DFT results

- In4GaSbAs4 (Imm2): PBEsol alloy formation enthalpy from the Imm2 parent compounds In4GaSb5 and In4GaAs5 1.612 meV/atom